Computed values

When the neutral point defect P<sub>In</sub> (site 5 of 6) in In<sub>6</sub>P<sub>5</sub>Sb (P1) (36 atoms per supercell, pure elements as reference) is calculated with SevenNet-l3i5 (machine-learned potential), the formation energy is 1.75 eV.